First-principles data

1. V2MoMn (Fm-3m), Ti_V, with 25% titanium: GGA-PBEsol density of states within about 0.4 eV of the Fermi energy 0.797 states/eV per atom
2. Sr4Al2Ge2BiAs (Pm): WC volume 30.5 Å³ per atom
3. Sc2Ta3C4 (C2/m): r²SCAN density of states within about 0.2 eV of the Fermi energy 0.292 states/eV per atom
4. TiRhSi (Pnma), (100) surface, 9.3 Å film: r2SCAN+SOC (remark: doubtful: it includes the strain energy of another functional's geometry) surface energy 2.51 J/m2
5. ordered Mg0.5Cd0.5O (I-42d), neutral V_Mg, 32-atom supercell, referenced to the pure elements: GGA-PBEsol energy of formation 8.74 eV
6. Fe3N2 (Pnma): GGA-PBEsol formation enthalpy -0.04 eV atom⁻¹
7. AgCu2Al2(1 0 0) surface (P4/mbm), 7.1 Å thick film: HSE (remark: doubtful: it includes the strain energy of another functional's geometry) surface energy 1.02 J/m2
8. VRh5 (Cmmm): LDA (VWN) density of states within about 0.2 eV of the Fermi energy 0.813 states/eV per atom
9. Ti6SiC2N2 (C2/m): PET-MAD-S 1.6 (machine-learned potential) Hill shear modulus 134.7 GPa, Young's modulus (Voigt–Reuss–Hill average) 325.0 GPa, Γ-point frequency of the computational cell's topmost phonon branch 642.2 1/cm, Poisson's ratio (Voigt–Reuss–Hill average) 0.207, vL (polycrystal) 8.799 km s⁻¹, polycrystalline shear wave velocity 5.349 km s⁻¹
10. K2LiAlP2 (Ibam): HSE orientationally averaged effective hole mass (harmonic average) 1.825 mₑ
11. TaCu4Zn5 (P4/mmm): r2SCAN+SOC density of states within about 0.4 eV of the Fermi energy 0.284 states/eV per atom
12. IrRh4 (R-3m), (10-11) surface, 4.6 Å film: N12 density of states within about 0.2 eV of the Fermi energy 1.988 states/eV per atom